DFT results

compound & space group & theory & energy difference ΔE with respect to the zincblende phase [meV/atom] \\
\hline
NiAs-type MgS & P6$_3$/mmc & RPA@r2SCAN & -13.78 \\